Calculated properties

- (101)-oriented alpha-cristobalite SiO2 with 4.9 Q3 Si-OH surface sites per nm², band of the symmetric N-C stretch of CH3 bonded to N (mixed with the N-N stretch of NH bonded to Hf and N; one mode per cell) at the reacting site after the step O-HfCl3* + Me2NNH2 → O-HfCl2(NHNMe2)* + HCl (earlier: HfCl4 binds at O-H and loses Cl as HCl), simulation cell of 1.6 nm²: rev-vdW-DF2 (remark: not checked against measurements; the product may have lower forms) IR intensity per cell with the field normal to the surface 1.5 km/mol